Crystal & Symmetry & Theory & Result \\
\hline
Li1 Pt1 Tl1 Zr1 & F$\bar{4}$3m & r2SCAN+rVV10 & energy above the convex hull of competing phases 68 meV per atom \\
LiCo2O4 & P2/m & r2SCAN & energy above the convex hull of competing phases 45 meV per atom \\
C5 Tc2 Ti4 & P$\bar{3}$m1 & r2SCAN & energy above the convex hull of competing phases -5 meV per atom; electronic DOS g(E$_F$) 0.27 per eV per atom \\
B2 La1 N3 & Cm & r2SCAN & energy above the convex hull of competing phases 13 meV per atom \\
Ni2 Si2 Y1 & I4/mmm & r2SCAN & energy above the convex hull of competing phases 145 meV per atom; cohesive energy per atom 5.28 eV/atom; electronic DOS g(E$_F$) 0.44 per eV per atom \\
diantimony trioxide & Cmc2$_1$ & r2SCAN+rVV10 & energy above the convex hull of competing phases 20 meV per atom \\
Ba1 F5 La1 & Cm & r2SCAN & energy above the convex hull of competing phases 19 meV per atom \\
Be1 Pt1 Zn1 & Cmcm & r2SCAN & energy above the convex hull of competing phases 55 meV per atom; electronic DOS g(E$_F$) 0.22 per eV per atom \\